Computed values

PBEsol predicts that grain boundary diffusion of Re along the Σ5 (210)[001] symmetric tilt grain boundary in fcc Ir (remark: the same calculation in r2SCAN missed its lab check) has a Re–V pair migration energy along [001] (Ir sites) of 2.07 eV, a Re–V pair migration energy along [1-20] (Ir sites) of 2.23 eV, a migration energy of the Re interstitial or interstitialcy along [001] of 1.68 eV and a migration energy of the Re interstitial or interstitialcy along [1-20] of 1.93 eV.